First-principles data

When the removal of one surface atom as SiCl(g) on Cl-terminated Si0.5Ge0.5(100)-(2×1) (one Cl per dimer atom) after adsorption of 3.3 O atoms/nm² (cell area 1.23 nm²) is calculated with rev-vdW-DF2//r2SCAN+rVV10 (remark: not checked against measurements; a rebuilt layer, which a real surface needn't reach; an upper bound; one random arrangement of the alloy), the ΔE_rem (minimum over sites found, any ligands supplied by the surface) is 5.18 eV.
When the transition state for the gas-phase abstraction reaction SiH3Cl + H → SiH3 + HCl (reaction path with 2S+1 = 2) is calculated with ωB97X-D3(BJ), the r(Si–Cl) for the bond being broken is 2.36 Å, the MBO of the breaking Si–Cl bond is 0.68, the H···Cl separation in the nascent bond is 1.49 Å and the Mayer bond order of the incipient H···Cl bond is 0.54.
When gaseous AlMe2(hfac) (name: (hexafluoroacetylacetonato)dimethylaluminium) is calculated with ωB97M-V//ωB97X-D3(BJ) (remark: not checked against measurements), the vertical ionisation energy (VIE) is 9.57 eV, the adiabatic ionization potential is 8.82 eV, the electron affinity at the fixed neutral geometry is 1.71 eV, the EA_adiab is 2.30 eV and the VDE (anion) is 2.78 eV.
We ran rev-vdW-DF2 on the decomposition of adsorbed cyclo[CH(SiCl2)CHCHCHCH] to surface-bound cyclopentadienyl and SiCl2 on the silicon-terminated (10-11) face of hexagonal MoSi2 and found that its length of the breaking Si-C bond in the transition state is 2.80 Å, its TS imaginary mode frequency with a frozen slab (absolute value) is 193 cm-1, its net Bader charge of the adsorbate at the transition state is -1.07 e and its ZPE(TS) − ZPE(reactant state) is -0.05 eV.
We ran rev-vdW-DF2 on the reaction OSiO* → SiO* + O* on Al-terminated Al3Ti(110) and found that its length of the breaking O-Si bond in the transition state is 2.29 Å, its TS imaginary mode frequency with a frozen slab (absolute value) is 157 cm-1, its net Bader charge of the adsorbate at the transition state is -2.95 e and its ZPE(TS) − ZPE(reactant state) is -0.05 eV.
When the gas-phase proton-transfer reaction GeCl4 + N2H4 → GeCl3NHNH2 + HCl is calculated with ωB97M-V//ωB97X-D3(BJ), the ratio of the Eckart tunneling-corrected to the uncorrected rate constant for the highest TS at 100 °C is 1, the ratio of the Eckart tunneling-corrected to the uncorrected rate constant for the highest TS at 200 °C is 1, the ratio of the Eckart tunneling-corrected to the uncorrected rate constant for the highest TS at 300 °C is 1 and the ratio of the Eckart tunneling-corrected to the uncorrected rate constant for the highest TS at 400 °C is 1.
When dissociative electron attachment to gas-phase BH(CO) producing BH⁻ and CO is calculated with CCSD(T)//ωB97X-D3(BJ) (remark: not checked against measurements), the thermochemical threshold at 0 K is 1.49 eV.
We ran optB86b-vdW on r2SCAN geometries on Co migration by the vacancy mechanism in Ta2N in P-31m (on Ta's site, paired with a vacancy of Ta) (remark: not checked against measurements; a lower path may be missing; activation energies built on it missed their lab check) and found that its in-plane migration barrier, (001) plane is 3.07 eV, its upper-bound activation energy for migration in three dimensions is 3.12 eV and its E_saddle,max (solute hops) − E_min (solute–vacancy pair) is 1.76 eV.